Calculated properties

formula  space group  case  theory  remark  result
low-temperature monoclinic bismuth orthophosphate  -  substitutional fluorine on the oxygen site (F(O)), site 4e at 0.41 0.2 0.12  HSE06 hybrid DFT  -  transition level above valence band (+1/-1) 4.36 eV; transition level below conduction band (+1/-1) 0.97 eV
CsPrS2  R-3m  interstitial S  r2SCAN+rVV10 with HSE06 band edges  4f levels left out  transition level above valence band (+2/0) 0.64 eV; transition level below conduction band (+2/0) 2.37 eV; transition level above valence band (0/-2) 2.75 eV; transition level below conduction band (0/-2) 0.25 eV